DFT results

Q: What does PET-MAD-S 1.6 (machine-learned potential) give for orthorhombic cesium platinum telluride (Cs2Pt3Te4) in Fmmm?
A: The E_f is -0.7 eV atom⁻¹.

Q: What does PBEsol give for tetragonal Zr3Cu intermetallic in P4/mmm?
A: The E_f is -0.1 eV atom⁻¹.

Task: estimate the r2SCAN+rVV10 result for Ga2AlB2Sb5 in R3m (remark: doubtful: it includes the strain energy of another functional's geometry).
Answer: E_f 0.2 eV atom⁻¹

Task: estimate the PBEsol result for monoclinic Cs2KInBr2Cl2 in P2/m.
Answer: E_f -1.6 eV atom⁻¹

Q: What does SOGGA give for orthorhombic AuGe2SiP4 in Fmm2 (remark: doubtful: it relaxed to a cell whose proportions differ from the given one's by over 8%)?
A: The E_f is 0.0 eV atom⁻¹.

Task: estimate the TM result for AgCu5 in R32 (remark: doubtful: it includes the strain energy of another functional's geometry).
Answer: E_f 0.1 eV atom⁻¹

Task: estimate the r²SCAN result for hexagonal Mg3RuNi2In3 intermetallic in P-62m.
Answer: E_f 0.0 eV atom⁻¹

Q: What does MS0 give for monoclinic strontium yttrium silver selenide (Sr2YAgSe4) in P2/m?
A: The E_f is -1.7 eV atom⁻¹.

Q: What does PBEsol give for tetragonal zirconium silver germanide (ZrAgGe2) in P4/nmm?
A: The E_f is -0.5 eV atom⁻¹.

Q: What does LDA give for tetragonal RhCu5 intermetallic in P4/mmm?
A: The E_f is 0.1 eV atom⁻¹.

Q: What does PBEsol give for NaLaSSe in R3m?
A: The E_f is -1.8 eV atom⁻¹.

Task: estimate the HSE06 result for Be2SnGeBi2As2 in C2.
Answer: E_f 0.0 eV atom⁻¹

Task: estimate the PET-MAD-S 1.6 (machine-learned potential) result for Mg2HgZnTe4 in R3m.
Answer: E_f -0.7 eV atom⁻¹

Q: What does rSCAN give for tetragonal Cs2AsF5 in I4mm?
A: The E_f is -2.7 eV atom⁻¹.

Q: What does r2SCAN-L give for tetragonal TaIr2Ni intermetallic in P4/mmm?
A: The E_f is -0.5 eV atom⁻¹.

Q: What does HSE06 give for PdCu2In in P4/mmm (remark: doubtful: it includes the strain energy of another functional's geometry)?
A: The E_f is -0.3 eV atom⁻¹.

Q: What does HSE06 give for tetragonal AgCuAl6 intermetallic in P4/mmm (remark: doubtful: it includes the strain energy of another functional's geometry)?
A: The E_f is 0.0 eV atom⁻¹.

Task: estimate the PET-MAD-S 1.6 (machine-learned potential) result for rhombohedral Ba2AuCu2 intermetallic in R-3m.
Answer: E_f -0.2 eV atom⁻¹

Task: estimate the HSE06 result for hexagonal LaGaAl intermetallic in P6_3/mmc.
Answer: E_f -0.7 eV atom⁻¹

Task: estimate the PBEsol result for trigonal Pt9AlGa2 intermetallic in P-3m1.
Answer: E_f -0.5 eV atom⁻¹

Q: What does LDA give for monoclinic titanium tin selenide (TiSn3Se8) in P2/m (remark: doubtful: it includes the strain energy of another functional's geometry)?
A: The E_f is -0.5 eV atom⁻¹.

Task: estimate the HSE06 result for tetragonal MnSiAl in P4_2/mmc (remark: doubtful).
Answer: E_f 0.1 eV atom⁻¹

Q: What does r²SCAN give for trigonal LiPd2Ni9 intermetallic in P-3m1?
A: The E_f is 0.0 eV atom⁻¹.

Task: estimate the r²SCAN result for cubic N2H8AtCl in F-43m.
Answer: E_f -0.5 eV atom⁻¹

Task: estimate the r2SCAN-L result for cubic Pt6MgAl intermetallic in Fm-3m.
Answer: E_f -0.6 eV atom⁻¹

Q: What does PET-OMat-S (machine-learned potential) give for monoclinic BaYZnAg3 intermetallic in Cc?
A: The E_f is -0.2 eV atom⁻¹.

Task: estimate the PET-OMat-S+D3(BJ) (machine-learned potential) result for tetragonal silver zinc chloride (Ag2ZnCl4) in I-42m (remark: doubtful: it relaxed to a cell whose proportions differ from the given one's by over 8%).
Answer: E_f -0.9 eV atom⁻¹

Q: What does r²SCAN give for tetragonal MgCo2Al3 intermetallic in P4/mmm?
A: The E_f is -0.3 eV atom⁻¹.

Task: estimate the r2SCAN+SOC result for Al2Ga2As3Sb in Amm2.
Answer: E_f -0.4 eV atom⁻¹

Q: What does PBEsol+D3 give for cubic barium gold arsenide (Ba2AuAs) in Fm-3m?
A: The E_f is -1.0 eV atom⁻¹.

Q: What does r²SCAN give for C54 TiGe2 in Fddd?
A: The E_f is -0.4 eV atom⁻¹.

Task: estimate the PBEsol result for TiRu6Rh in Fm-3m.
Answer: E_f -0.1 eV atom⁻¹